Simulation summary

magnesium-doped wurtzite ZnO (58.3% of cation sites) (stress-free, one quasi-random Mg28Zn20O48 cell, lowest unconstrained path found for polarization reversal in 48 formula units) was studied in r2SCAN+rVV10 (remark: not checked against measurements; its saddle is one of uniform reversal), where its energy barrier to polarisation reversal, ΔE$_b$ equals 23.6 meV per formula unit.
A Si atom (in C4H12NSi; bonded to 2 H and N, and to N of the surface) of the adsorbed product of the step N-H* + SiH2(NEt2)2 → N-SiH2(NEt2)* + HNEt2 on Si$_3$N$_4$(0001) (β phase, NH$_2$: 6.0 nm⁻², NH: 6.0 nm⁻²) (coverage 0.67 per nm²) was studied in r2SCAN ΔSCF on r2SCAN+rVV10 geometries (remark: not checked against measurements; the product may have lower forms), where its core-level Si 2p3/2 binding-energy shift (relative to Si bonded to 2 H and 2 N in gaseous SiH2(NEt2)2) equals -1.10 eV, its initial-state part of the Si 2p3/2 shift (relative to Si bonded to 2 H and 2 N in gaseous SiH2(NEt2)2) equals -0.19 eV and its final-state (screening) part of the Si 2p3/2 shift (relative to Si bonded to 2 H and 2 N in gaseous SiH2(NEt2)2) equals -0.91 eV.
Within HSE06 (partly with r2SCAN force constants) + T-matrix and Boltzmann transport, Ga-site Co (Co$_{Ga}$) in cubic GaAs (charge -1, 3 unpaired electrons, no free-carrier scattering) (remark: the same calculation in r2SCAN missed its lab check on dopants that give free carriers; the defect's scattering is probably a little low; leaves out scattering by the defect's spin or reorientation; the change in the bonds probably reaches beyond the atoms calculated) is found to have a lattice contribution to the thermal conductivity at room temperature with 1 × 10¹⁷ defects per cm³ of 46.2 W m⁻¹ K⁻¹, a lattice thermal conductivity at room temperature for a defect concentration of 1 × 10¹⁸ cm⁻³ of 46.1 W m⁻¹ K⁻¹, a k$_L$ (300 K, defect conc. 1e19 cm⁻³) of 45.5 W m⁻¹ K⁻¹, a κ$_L$ at room temperature with 1 × 10²⁰ defects/cm³ of 40.5 W m⁻¹ K⁻¹ and a lattice thermal conductivity κ$_L$ (300 K, 1e21 defects/cm³) of 24.0 W m⁻¹ K⁻¹.
P adatom overlayer on Ni(111) (0.85 nm² cell) was studied in rev-vdW-DF2, where its Φ at 1.2 adsorbates per nm² equals 5.35 eV, its average QTAIM (Bader) charge per adsorbate at 1.2 nm⁻² equals -0.03 e, its Φ at 4.7 adsorbates per nm² equals 5.35 eV, its average QTAIM (Bader) charge per adsorbate at 4.7 nm⁻² equals -0.02 e, its Φ at 7.1 adsorbates per nm² equals 5.26 eV and its average QTAIM (Bader) charge per adsorbate at 7.1 nm⁻² equals -0.02 e.
Within DFT-r2SCAN, an O vacancy with 2 added F near the a-SiO$_2$/a-InGaZnO$_4$ interface (model 2) (1.3 Å into the amorphous InGaZnO4 from interface 2) (remark: one site in one model; a lower structure may be missing; not checked against measurements) is found to have a binding energy relative to 2 separated F interstitials 7.0 Å deep in amorphous InGaZnO$_4$ (positive for binding), with the Fermi level at the a-InGaZnO$_4$ VBM of 1.46 eV, a F binding energy, positive when bound, referenced to 2 separate F_i 7.0 Å into a-InGaZnO$_4$, E$_F$ at mid-gap of a-InGaZnO$_4$ of 2.54 eV and a binding energy, positive = bound, referenced to 2 separate F interstitial atoms 7.0 Å into the amorphous InGaZnO$_4$, at E$_F$ = E$_C$(a-InGaZnO$_4$) of 2.54 eV.
Within DFT-r2SCAN, an In atom (neighbours O at 2.06, 2.13, 2.14, 2.14 and 2.31 Å; nearest metal Zn at 2.96 Å; 2.16 Å from the defect) at an O vacancy (charge +1; the missing O was bonded to 3 In; nearest metals In at 2.1 Å, In at 2.2 Å, In at 2.3 Å, Zn at 2.9 Å and Ga at 3.4 Å) in amorphous InGaZnO4 (cooled at 3 K/ps) (remark: not checked against measurements; a learned potential made the glass; this method's Ga and In couplings were 30 to 70% too small in two measured radicals; the isotropic part lacks core polarization; this form is never the stable one in HSE06) is found to have an A$_{iso}$(¹¹⁵In) of 674 MHz, a weakest principal hyperfine coupling to the indium-115 nucleus of 641 MHz, a middle eigenvalue of the In-115 hyperfine matrix (ordered by magnitude) of 643 MHz and a ¹¹⁵In hyperfine interaction along the principal axis of strongest coupling of 736 MHz.
the exchange reaction In(CH$_3$)$_3$(g) + SiH$_2$Cl$_2$(g) → In(CH$_3$)$_2$Cl(g) + SiH$_2$ClCH$_3$(g) was studied in r2SCAN-D4//ωB97X-D3(BJ) (remark: not checked against measurements), where its ΔH‡(298 K) relative to separated reactants on the singlet surface equals 60.5 kJ/mol.
Al-site Gd (Gd$_{Al}$) in w-AlN (neutral) was studied in HSE06 (partly with r2SCAN force constants) + T-matrix (remark: not checked against measurements), where its phonon frequency at the scattering resonance equals 2.9 THz.